DFT results

| Compound | Symmetry | Functional | Average distance between Mg and its 12 nearest neighbours [Å] |
|---|---|---|---|
| Ir6Cu3Mg2Zn | Cmm2 | DFT-r2SCAN | 2.748 |